Compound	Space group	System	Method	Result
Ni-Pd-Cu-In compound Ni₂Pd₄Cu₃In₃	P3m1	-	DFT (PBEsol)	energy of formation -0.21 eV per atom
CoNiCu	P3m1	at 4 GPa	DFT (PBEsol)	volume 10.5 Å³ per atom